DFT results

1. a free-standing (001) film of 6 cation layers cut from monoclinic (P21/c) ZrO2, 2×1 cell, bare, doped with 2 Y for Zr and 1 O vacancy per 54 Å² cell, dopants in the outermost cation layer: LDA on r2SCAN+rVV10 geometries (remark: the same calculation in r2SCAN+rVV10 missed its lab check; the doped film is only metastable with the dopants in the middle) E_seg (vs. film center, negative = favorable) -0.589 eV per Y
2. slab model of the monoclinic HfO2 (-111) surface (P21/c, free-standing, 6 cation layers), Hf-site Y doping in the outermost metal layer, 2 Y and 1 vacant O site per 44 Å² of film, uncapped: LDA on r2SCAN+rVV10 geometries (remark: the same calculation in r2SCAN+rVV10 missed its lab check) E_seg (vs. film center, negative = favorable) -1.164 eV per Y
3. unsupported ultrathin film of rutile-phase TiO2 (P42/mnm) consisting of 6 cation planes parallel to (110), unpassivated slab, 2×1 in-plane supercell, 1 Y in place of Ti and 1 H interstitial per 38 Å², dopants in the second cation plane: r2SCAN+rVV10 (remark: this method missed its lab check) E_seg (vs. film center, negative = favorable) -0.164 eV per Y